| Compound | Symmetry | Functional | Result |
|---|---|---|---|
| LaYO4 | Cm | DFT-PBEsol | heat of formation -2.99 eV per atom |
| H₄PbNCl₃ | R3 | r2SCAN+SOC | volume per atom 19.5 A^3/atom |